First-principles data

- methylated amorphous SiO2 as a model for SiOCH, with 2.8 Si–CH3 nm⁻² and 1.4 OH nm⁻², SiH4 adsorbed, supercell area 1.45 nm², p_gas = 10 Pa: transition-state theory on optB88-vdW//r²SCAN+rVV10 (remark: not checked against measurements; one patch of a glass that a learned potential made; the slab may have a lower form) log10 of the equilibrium fractional coverage by the intact molecule, ignoring reactions (250 °C) -6.2